Cs2NiBr5 in I4mm, (100) surface, 7.5 Å film by PBEsol => electron affinity (EA) 5.28 eV
Ag1 Hf1 Zn1 in I4mm, (110)-oriented surface, 10.8 Å thin film by HSE06 (remark: doubtful: it includes the strain energy of another functional's geometry) => surface formation energy 1.40 J m-2
HfTi2VO8 in Cm, neutral O vacancy (site 3 of 8), 36-atom cell by r2SCAN+D3(BJ) => computed HOMO-LUMO gap 0.525 eV
B7 N5 P2 in R3m by r2SCAN => lattice constant a 2.741 angstrom, lattice parameter c 47.93 angstrom
ZrO₂ (zirconium oxide) in C2/m, (010)-oriented surface, 10.4 Å thin film by HISS+SOC => electron affinity (EA) 1.64 eV; vs measured: ZrO2 (phase not stated): electron affinity 2.5 eV
Bi1 O1 S1 in I4/mmm by HSEsol+SOC => computed direct band gap 1.389 eV, hole effective mass (harmonic mean over directions) 0.291 m_e
enargite-type Cu₃SbS₄, Pb at the Sb position (PbSb), 1 out of 4 by optB88-vdW => DOS near EF (about ±0.4 eV) 0.350 states/eV per atom
AgCu2PS4 in Pmn21, Cd substituting for Ag, 1 in 4 by r2SCAN => lattice constant a 7.699 angstrom, lattice parameter b 6.241 angstrom, lattice parameter c 6.201 angstrom, average nearest-neighbor distance at the 4-coordinate dopant site 2.596 angstrom, atomic volume change ΔΩ/Ω0 0.825 %
Hg4SeS3 in Pm by HSE06+D3(BJ) => computed band-gap energy 2.15 eV
Cr5 Se2 Te6 in C2/m, neutral vacant Se site (VSe), 26-atom cell, chemical potentials of the pure elements by PBEsol => formation energy 2.59 eV
La6GeAs3S2 in P-1, neutral S interstitial, 36-atom cell, from the pure elements by PET-OMat-S (machine-learned potential) => formation energy -0.49 eV
ordered Sn₀.₈Ge₀.₂Te in C2/m, neutral interstitial O (Oᵢ), 30-atom cell, chemical potentials of the pure elements by SCAN (remark: doubtful: it includes the strain energy of another functional's geometry) => formation energy -1.27 eV